Task: estimate the r2SCAN result for a neutral rubidium interstitial in Rb2PdH6 in #225 (supercell size: 36 atoms, reference: pure elements).
Answer: E_form 0.50 eV

Q: What does HSE06 give for a neutral carbon vacancy (next to 5 Ti and 1 V) in Ti2VC2 in #12 (supercell size: 30 atoms, reference: pure elements) (remark: doubtful: it includes the strain energy of another functional's geometry)?
A: The E_form is 2.28 eV.

Q: What does SevenNet-l3i5 (machine-learned potential) give for a neutral Cr vacancy in CrPt5P in P4/mmm (28-atom cell, from the pure elements)?
A: The E_form is 1.64 eV.

Task: estimate the HSE06 result for a neutral carbon interstitial in TaW2MoSi8 in #12 (supercell size: 36 atoms, reference: pure elements) (remark: doubtful: it includes the strain energy of another functional's geometry).
Answer: E_form 3.98 eV

Q: What does PBEsol give for a neutral silicon vacancy (site 1 of 6) in VMoPt4Si6 in #6 (supercell size: 24 atoms, reference: pure elements)?
A: The E_form is 3.00 eV.

Task: estimate the PBEsol result for neutral zirconium on the iron site (next to 4 Fe and 6 Ga) in ZrFe5Ga7 in #8 (supercell size: 26 atoms, reference: pure elements).
Answer: E_form 0.45 eV

Task: estimate the LDA result for a neutral Al-on-Ca antisite (13-fold site) in Ca3Ga4Al2 in C2/m (27-atom cell, from the pure elements) (remark: doubtful: it includes the strain energy of another functional's geometry).
Answer: E_form 2.04 eV

Task: estimate the HSE06 result for a neutral hydrogen interstitial in Cs2BaSn2Te4 in #12 (supercell size: 27 atoms, reference: pure elements) (remark: doubtful: it includes the strain energy of another functional's geometry).
Answer: E_form 1.24 eV

Q: What does PBEsol give for a neutral Se-on-Sb antisite (site 1 of 2) in K2Sb2SeTe3 in P1 (32-atom cell, from the pure elements)?
A: The E_form is 1.05 eV.

Q: What does r2SCAN give for a neutral gallium interstitial in Cr3GaTiSe8 in #160 (supercell size: 26 atoms, reference: pure elements)?
A: The E_form is 1.14 eV.

Q: What does optB88-vdW give for a neutral boron vacancy (site 1 of 3) in Al2B5N7 in #8 (supercell size: 42 atoms, reference: pure elements) (remark: doubtful: it includes the strain energy of another functional's geometry)?
A: The E_form is 7.40 eV.

Task: estimate the r2SCAN result for a neutral Ta vacancy (11-fold site) in Ta5Ni4P4 in P-1 (26-atom cell, from the pure elements).
Answer: E_form 2.14 eV

Q: What does r2SCAN give for a neutral nickel vacancy in Li3SbNi2O6 in #12 (supercell size: 36 atoms, reference: pure elements)?
A: The E_form is 2.85 eV.

Task: estimate the r2SCAN result for a neutral Ga vacancy (4-fold site) in Ca2ZnGa3Al4 in P-4m2 (30-atom cell, from the pure elements).
Answer: E_form 1.14 eV

Q: What does PBEsol give for a neutral aluminum vacancy (site 2 of 2) in Ba2Al3 in #2 (30-atom host supercell, Ba-rich regime)?
A: The E_form is 0.41 eV.

Task: estimate the r²SCAN+SOC result for a neutral Ba vacancy in Ba2SrInO in P4/mmm (40-atom cell, from the pure elements).
Answer: E_form 1.54 eV

Q: What does HSE06 give for a neutral Cl interstitial in Sc7CoCl12 in R-3 (40-atom cell, from the pure elements) (remark: doubtful: it includes the strain energy of another functional's geometry)?
A: The E_form is -1.04 eV.

Task: estimate the BLYP result for a neutral scandium vacancy (site 3 of 3) in YScN2 in #5 (supercell size: 36 atoms, reference: pure elements) (remark: doubtful: it includes the strain energy of another functional's geometry).
Answer: E_form 8.03 eV

Q: What does PET-OMat-S (machine-learned potential) give for neutral iodine on the bromine site (5-fold site) in Rb2MoBr5I in #107 (supercell size: 36 atoms, reference: pure elements)?
A: The E_form is 0.56 eV.

Q: What does r²SCAN+SOC give for a neutral Au-on-Si antisite (3-fold site) in Y2Au2Si3 in P21/m (28-atom cell, from the pure elements) (remark: doubtful: it includes the strain energy of another functional's geometry)?
A: The E_form is -0.60 eV.

Task: estimate the PBEsol result for neutral zirconium on the indium site (12-fold site) in ZrIrIn5 in #123 (supercell size: 28 atoms, reference: pure elements).
Answer: E_form -0.43 eV

Q: What does r2SCAN give for neutral ruthenium on the aluminum site in RuCu3Al8 in #221 (supercell size: 24 atoms, reference: pure elements)?
A: The E_form is 1.02 eV.

Task: estimate the r2SCAN result for neutral platinum on the selenium site (site 2 of 3) in a sheet of PtTa2Se6 (supercell size: 27 atoms, reference: pure elements).
Answer: E_form 1.81 eV

Q: What does PET-OMAD-S (machine-learned potential) give for a neutral vanadium vacancy in Ti3VC2N2 in #123 (supercell size: 32 atoms, reference: pure elements)?
A: The E_form is 4.79 eV.

Task: estimate the r2SCAN result for a neutral indium vacancy (site 7 of 7) in In7PAs4Sb2 in #160 (supercell size: 42 atoms, reference: pure elements).
Answer: E_form 4.22 eV

Task: estimate the PBEsol result for neutral sulfur on the tin site in Cd2SnS2Se in #156 (supercell size: 24 atoms, reference: pure elements).
Answer: E_form 1.82 eV

Q: What does HSE06 give for a neutral Ti vacancy (site 1 of 2) in ZrTi3O8 in P-4m2 (48-atom cell, from the pure elements) (remark: doubtful: it includes the strain energy of another functional's geometry)?
A: The E_form is 17.30 eV.

Task: estimate the optB88-vdW result for a neutral germanium interstitial in SnGe13 in #44 (28-atom host supercell, Sn-rich regime) (remark: doubtful: it includes the strain energy of another functional's geometry).
Answer: E_form 4.00 eV

Task: estimate the HSE06 result for neutral boron on the carbon site in NpB2C in #166 (supercell size: 24 atoms, reference: pure elements) (remark: doubtful: it includes the strain energy of another functional's geometry).
Answer: E_form 0.71 eV

Task: estimate the PBEsol result for a neutral boron vacancy in Zr3InB in #221 (supercell size: 35 atoms, reference: pure elements).
Answer: E_form 1.52 eV

Q: What does PBEsol give for a neutral strontium vacancy (site 2 of 2) in BaSr2Cu in #160 (supercell size: 28 atoms, reference: pure elements)?
A: The E_form is 0.71 eV.

Q: What does HSE06 give for a neutral palladium vacancy (next to 6 In and 3 La) in LaPdIn in #157 (supercell size: 27 atoms, reference: pure elements) (remark: doubtful: it includes the strain energy of another functional's geometry)?
A: The E_form is 2.12 eV.